At the r²SCAN level, an In atom (bonded to 5 O; 2.70 Å from the defect) at an O vacancy (charge +2; the missing O was bonded to 4 In; nearest metals In at 2.1 Å, In at 2.2 Å, In at 2.5 Å, In at 2.7 Å and In at 3.0 Å) in amorphous In-Ga-Zn oxide (In:Ga:Zn = 10:1:1) (remark: such values missed their lab check, which had only other elements; a learned potential made the glass; includes a lasting rearrangement of the glass) shows a quadrupole coupling constant C_Q of ¹¹⁵In of 157 MHz and an EFG asymmetry parameter η of 0.45.
According to r²SCAN, an In atom (bonded to 5 O; to 6 O without the defect; 2.63 Å from the defect) at an O vacancy (charge 0; the missing O was bonded to 3 In and 1 Ga; nearest metals Ga at 1.6 Å, In at 2.1 Å, In at 2.6 Å, In at 2.6 Å and Ga at 3.6 Å) in a-In-Ga-O (cation ratio In:Ga = 1:1) (remark: such values missed their lab check, which had only other elements; a learned potential made the glass) has a quadrupole coupling constant C_Q of ¹¹⁵In of -469 MHz and an EFG asymmetry parameter η of 0.43.
At the HSE06 on r2SCAN geometries level, an In atom (with a share of the trapped electrons; neighbours O at 2.20, 2.22, 2.23 and 2.25 Å; nearest metal In at 2.91 Å; 1.82 Å from the defect) at an O vacancy with one H 2.5 Å away (charge -1; as H on metal; the missing O was bonded to 2 In, 1 Ga and 1 Zn; the metals nearest to the vacant site are In at 1.8 Å, In at 1.9 Å, In at 2.7 Å, In at 3.3 Å and Ga at 3.6 Å) in amorphous multicomponent oxide with In, Ga and Zn cations in a mole ratio of 5:1:3 (remark: such values missed their lab check, which had only other elements; a learned potential made the glass; it may ionize in a larger cell; metals trap two of the electrons, and in HSE06 such forms are almost never as stable as charge +1) shows a quadrupole coupling constant C_Q of ¹¹⁵In of 250 MHz and an EFG asymmetry parameter η of 0.69.
According to LAK on r2SCAN geometries, an In atom (bonded to 6 O at 2.11 to 2.40 Å) in a-In-Zn-O (cation ratio In:Zn = 5:1) (no defects, quench #5) (remark: such values missed their lab check, which had only other elements; a learned potential made the glass) has a quadrupole coupling constant C_Q of ¹¹⁵In of 217 MHz.
According to r2SCAN with semicore states, an In atom (bonded to 7 O at 2.07 to 2.47 Å) in a-In-Ga-O (cation ratio In:Ga = 2:1) (no defects, quench #8) (remark: such values missed their lab check, which had only other elements; a learned potential made the glass; the sign means little, as η is near 1) has a quadrupole coupling constant C_Q of ¹¹⁵In of -260 MHz.
According to HSE06 on r2SCAN geometries, an In atom (with a share of the trapped electrons; neighbours O at 2.17, 2.23, 2.32 and 2.55 Å; nearest metal In at 2.86 Å; 4.03 Å from the defect) at an O vacancy holding one H (charge -1; as H on metal; the missing O was bonded to 3 Ga; nearest metals Ga at 1.9 Å, Ga at 2.1 Å, Ga at 2.4 Å, Ga at 2.7 Å and Ga at 3.4 Å) in a-In-Ga-O (cation ratio In:Ga = 1:2) (remark: such values missed their lab check, which had only other elements; a learned potential made the glass; it may ionize in a larger cell; metals trap two of the electrons, and in HSE06 such forms are almost never as stable as charge +1) has a quadrupole coupling constant C_Q of ¹¹⁵In of 172 MHz and an EFG asymmetry parameter η of 0.42.
At the r²SCAN level, an In atom (bonded to 5 O; 3.70 Å from the defect) at an O vacancy holding one H (charge -1; as H on metal; the missing O was bonded to 2 In and 2 Zn; nearest metals Zn at 1.9 Å, In at 2.2 Å, In at 2.3 Å, Zn at 2.3 Å and Zn at 3.0 Å) in amorphous multicomponent oxide with In, Ga and Zn cations in a mole ratio of 3:1:1 (remark: such values missed their lab check, which had only other elements; a learned potential made the glass; it may ionize in a larger cell; metals trap two of the electrons, and in HSE06 such forms are almost never as stable as charge +1) shows a quadrupole coupling constant C_Q of ¹¹⁵In of 238 MHz and an EFG asymmetry parameter η of 0.68.
According to r²SCAN, an In atom (bonded to 4 O; 3.79 Å from the defect) at interstitial H (charge -1; as H on metal; nearest metals Zn at 1.6 Å, In at 2.1 Å, In at 2.6 Å, In at 3.0 Å and In at 3.4 Å) in amorphous multicomponent oxide with In, Ga and Zn cations in a mole ratio of 2:1:2 (remark: such values missed their lab check, which had only other elements; a learned potential made the glass; usually not the lowest form at this charge) has a quadrupole coupling constant C_Q of ¹¹⁵In of 212 MHz and an EFG asymmetry parameter η of 0.82.
According to LAK on r2SCAN geometries, an In atom (bonded to 5 O at 2.10 to 2.20 Å) in a-In-Zn-O (cation ratio In:Zn = 1:3) (no defects, quench #6) (remark: such values missed their lab check, which had only other elements; a learned potential made the glass) has a quadrupole coupling constant C_Q of ¹¹⁵In of -117 MHz.
At the LAK on r2SCAN geometries level, an In atom (bonded to 6 O; 4.00 Å from the defect) at interstitial H (charge +1; as a hydroxyl; nearest metals Ga at 2.3 Å, Ga at 2.5 Å, In at 2.8 Å, Ga at 2.8 Å and In at 3.3 Å) in a-In-Ga-O (cation ratio In:Ga = 1:5) (remark: such values missed their lab check, which had only other elements; a learned potential made the glass; includes a lasting rearrangement of the glass) shows a quadrupole coupling constant C_Q of ¹¹⁵In of 209 MHz.
According to r2SCAN with semicore states, an In atom (bonded to 5 O at 2.07 to 2.13 Å) in amorphous In-Ga oxide (In:Ga = 3:1) (defect-free, quenched sample 6) (remark: such values missed their lab check, which had only other elements; a learned potential made the glass) has a quadrupole coupling constant C_Q of ¹¹⁵In of 252 MHz.
According to LAK on r2SCAN geometries, an In atom (bonded to 5 O; 3.08 Å from the defect) (the lower in coupling of 2 such) at an O vacancy with one H 3.6 Å away (charge -1; as H on metal; the missing O was bonded to 1 In, 2 Ga and 1 Zn; the metals nearest to the vacant site are Ga at 1.3 Å, In at 1.7 Å, Zn at 2.7 Å, Ga at 3.1 Å and Zn at 3.3 Å) in amorphous multicomponent oxide with In, Ga and Zn cations in a mole ratio of 2:1:3 (remark: such values missed their lab check, which had only other elements; a learned potential made the glass; metals trap two of the electrons, and in HSE06 such forms are almost never as stable as charge +1) has a quadrupole coupling constant C_Q of ¹¹⁵In of -257 MHz.
At the r²SCAN level, an In atom (bonded to 5 O; 3.66 Å from the defect) at an O vacancy (charge 0; the missing O was bonded to 3 In and 1 Zn; nearest metals In at 1.6 Å, In at 2.1 Å, In at 2.4 Å, Zn at 2.7 Å and In at 3.7 Å) in a-In-Zn-O (cation ratio In:Zn = 2:1) (remark: such values missed their lab check, which had only other elements; a learned potential made the glass; it may ionize in a larger cell) shows a quadrupole coupling constant C_Q of ¹¹⁵In of 198 MHz and an EFG asymmetry parameter η of 0.50.
At the r²SCAN level, an In atom (neighbours O at 2.08, 2.09, 2.10, 2.17, 2.38 and 2.39 Å; nearest metal Zn at 2.94 Å; 2.59 Å from the defect) at interstitial H (charge +1; as a hydroxyl; nearest metals Zn at 2.3 Å, In at 2.6 Å, Ga at 2.8 Å, Zn at 2.9 Å and Ga at 2.9 Å) in amorphous multicomponent oxide with In, Ga and Zn cations in a mole ratio of 1:3:2 (remark: such values missed their lab check, which had only other elements; a learned potential made the glass; includes a lasting rearrangement of the glass) shows a quadrupole coupling constant C_Q of ¹¹⁵In of -112 MHz and an EFG asymmetry parameter η of 0.53.
At the LAK on r2SCAN geometries level, an In atom (bonded to 6 O at 2.09 to 2.37 Å) in In$_2$O$_3$ in the amorphous state (no defects, quench #5) (remark: such values missed their lab check, which had only other elements; a learned potential made the glass) shows a quadrupole coupling constant C_Q of ¹¹⁵In of 179 MHz.
According to r2SCAN with semicore states, an In atom (bonded to 5 O at 2.04 to 2.38 Å) in amorphous multicomponent oxide with In, Ga and Zn cations in a mole ratio of 2:3:1 (no defects, quench #5) (remark: such values missed their lab check, which had only other elements; a learned potential made the glass; the sign means little, as η is near 1) has a quadrupole coupling constant C_Q of ¹¹⁵In of -250 MHz.
At the r²SCAN level, an In atom (bonded to 4 O; 3.29 Å from the defect) at interstitial H (charge -1; as H on metal; nearest metals Zn at 1.9 Å, In at 1.9 Å, Zn at 2.2 Å, Zn at 2.5 Å and Zn at 3.2 Å) in amorphous multicomponent oxide with In, Ga and Zn cations in a mole ratio of 1:1:4 (remark: such values missed their lab check, which had only other elements; a learned potential made the glass; usually not the lowest form at this charge; includes a lasting rearrangement of the glass; the sign means little, as η is near 1) shows a quadrupole coupling constant C_Q of ¹¹⁵In of 81 MHz and an EFG asymmetry parameter η of 0.90.
According to HSE06 on r2SCAN geometries, an In atom (with a share of the trapped electrons; neighbours O at 2.17, 2.19, 2.19 and 2.36 Å; nearest metal In at 2.88 Å; 2.01 Å from the defect) at an O vacancy holding one H (charge -1; as H on metal; the missing O was bonded to 3 In; nearest metals In at 1.9 Å, In at 2.0 Å, In at 2.4 Å, In at 3.0 Å and Ga at 3.5 Å) in amorphous multicomponent oxide with In, Ga and Zn cations in a mole ratio of 3:2:1 (remark: such values missed their lab check, which had only other elements; a learned potential made the glass; metals trap two of the electrons, and in HSE06 such forms are almost never as stable as charge +1) has a quadrupole coupling constant C_Q of ¹¹⁵In of -254 MHz and an EFG asymmetry parameter η of 0.71.
At the LAK on r2SCAN geometries level, an In atom (bonded to 6 O; 3.92 Å from the defect) at an O vacancy holding one H (charge +1; as H on metal; the missing O was bonded to 4 Zn; nearest metals Zn at 1.9 Å, Zn at 1.9 Å, Zn at 1.9 Å, Zn at 2.2 Å and Ga at 3.4 Å) in amorphous multicomponent oxide with In, Ga and Zn cations in a mole ratio of 5:1:6 (remark: such values missed their lab check, which had only other elements; a learned potential made the glass; the sign means little, as η is near 1) shows a quadrupole coupling constant C_Q of ¹¹⁵In of -139 MHz.
At the LAK on r2SCAN geometries level, an In atom (bonded to 6 O at 2.02 to 2.44 Å) in amorphous multicomponent oxide with In, Ga and Zn cations in a mole ratio of 1:4:1 (no defects, quench #4) (remark: such values missed their lab check, which had only other elements; a learned potential made the glass) shows a quadrupole coupling constant C_Q of ¹¹⁵In of -283 MHz.
According to LAK on r2SCAN geometries, an In atom (bonded to 6 O; 3.53 Å from the defect) at an O vacancy with one H 2.8 Å away (charge -1; as H on metal; the missing O was bonded to 1 In, 1 Ga and 2 Zn; the metals nearest to the vacant site are Ga at 1.5 Å, In at 1.8 Å, Zn at 2.7 Å, Zn at 2.9 Å and Zn at 3.0 Å) in amorphous multicomponent oxide with In, Ga and Zn cations in a mole ratio of 3:1:2 (remark: such values missed their lab check, which had only other elements; a learned potential made the glass; it may ionize in a larger cell; metals trap two of the electrons, and in HSE06 such forms are almost never as stable as charge +1) has a quadrupole coupling constant C_Q of ¹¹⁵In of -180 MHz.
At the r²SCAN level, an In atom (bonded to 5 O; 3.05 Å from the defect) at an O vacancy holding two H (charge 0; as two H on metals; the missing O was bonded to 2 In and 2 Zn; nearest metals Zn at 1.9 Å, In at 2.2 Å, In at 2.5 Å, Zn at 2.7 Å and Zn at 3.6 Å) in a-In-Zn-O (cation ratio In:Zn = 1:5) (remark: such values missed their lab check, which had only other elements; a learned potential made the glass) shows a quadrupole coupling constant C_Q of ¹¹⁵In of 350 MHz and an EFG asymmetry parameter η of 0.73.
According to HSE06 on r2SCAN geometries, an In atom (bonded to 5 O; 2.81 Å from the defect) at an O vacancy with one H 3.2 Å away (charge -1; as H on metal; the missing O was bonded to 3 In and 1 Ga; the metals nearest to the vacant site are Zn at 1.4 Å, In at 1.8 Å, In at 2.3 Å, Ga at 3.0 Å and Ga at 3.5 Å) in InGaZnO$_4$ in a low-density amorphous state at 5.53 g/cm³ (remark: such values missed their lab check, which had only other elements; a learned potential made the glass; metals trap two of the electrons, and in HSE06 such forms are almost never as stable as charge +1; includes a lasting rearrangement of the glass; the sign means little, as η is near 1) has a quadrupole coupling constant C_Q of ¹¹⁵In of -205 MHz.
According to HSE06 on r2SCAN geometries, an In atom (bonded to 6 O; to 5 O without the defect; 3.57 Å from the defect) at an O vacancy (charge 0; the missing O was bonded to 1 In and 2 Ga; nearest metals Ga at 1.6 Å, In at 1.9 Å, Ga at 2.4 Å, Zn at 2.8 Å and In at 3.6 Å) in amorphous In-Ga-Zn oxide (In:Ga:Zn = 1:2:1) (remark: such values missed their lab check, which had only other elements; a learned potential made the glass) has a quadrupole coupling constant C_Q of ¹¹⁵In of 354 MHz.
According to r²SCAN, an In atom (bonded to 6 O; 2.18 Å from the defect) at an O vacancy holding one H (charge +1; as H on metal; the missing O was bonded to 2 In and 2 Zn; nearest metals Zn at 1.9 Å, In at 2.1 Å, In at 2.2 Å, Zn at 2.7 Å and Zn at 3.4 Å) in a-In-Zn-O (cation ratio In:Zn = 1:2) (remark: such values missed their lab check, which had only other elements; a learned potential made the glass; includes a lasting rearrangement of the glass) has a quadrupole coupling constant C_Q of ¹¹⁵In of 169 MHz and an EFG asymmetry parameter η of 0.25.
At the r²SCAN level, an In atom (bonded to 6 O; 2.42 Å from the defect) at an O vacancy with one H 4.2 Å away (charge -1; as H on metal; the missing O was bonded to 1 In and 2 Ga; the metals nearest to the vacant site are Zn at 1.7 Å, In at 1.8 Å, In at 2.3 Å, In at 2.4 Å and Ga at 3.5 Å) in amorphous multicomponent oxide with In, Ga and Zn cations in a mole ratio of 4:1:1 (remark: such values missed their lab check, which had only other elements; a learned potential made the glass; metals trap two of the electrons, and in HSE06 such forms are almost never as stable as charge +1) shows a quadrupole coupling constant C_Q of ¹¹⁵In of 122 MHz and an EFG asymmetry parameter η of 0.56.
According to r²SCAN, an In atom (bonded to 6 O; 3.24 Å from the defect) at interstitial H (charge -1; as H on metal; nearest metals Zn at 1.6 Å, In at 1.9 Å, Zn at 2.2 Å, In at 3.2 Å and In at 3.2 Å) in amorphous In-Zn oxide (In:Zn = 1:1) (remark: such values missed their lab check, which had only other elements; a learned potential made the glass; usually not the lowest form at this charge) has a quadrupole coupling constant C_Q of ¹¹⁵In of 172 MHz and an EFG asymmetry parameter η of 0.49.